Simulation summary

- thermal AB-cycle ALD of CoSi$_{2}$ (A = Co(CO)$_{3}$(NO), B = SiH$_{2}$Cl$_{2}$) on Si-terminated CoSi$_{2}$(111), doses: 10 Pa for 2 s then 100 Pa for 10 s, with 5 s purges: a mean-field microkinetic model on RPBE//rev-vdW-DF2 (worse than guessing on published processes) (remark: this model missed its lab check; the model has no sink for the precursor's carbon, so any that stays limits growth; saturation is unsure, as dense layers rebuild the surface; no growth of CoSi2; that may be false, as this functional puts deposition too far uphill) net Co growth per cycle (400 °C) 0.00 atoms/nm², net Si growth per cycle (400 °C) 0.00 atoms/nm²
- Co$_{2}$(CO)$_{8}$/H$_{2}$ thermal ALD process for Co on Co(0001), doses: 10 Pa for 2 s then 100 Pa for 10 s, with 5 s purges: a mean-field microkinetic model on RPBE//rev-vdW-DF2 (worse than guessing on published processes) (remark: this model missed its lab check; the model has no sink for the precursor's carbon, so any that stays limits growth; unlimited, CVD-like growth from an endless supply of gas) net Co growth per cycle (100 °C) 2300 atoms/nm², net Co growth per cycle (200 °C) 110000 atoms/nm², net Co growth per cycle (300 °C) 170000 atoms/nm², net Co growth per cycle (400 °C) 140000 atoms/nm²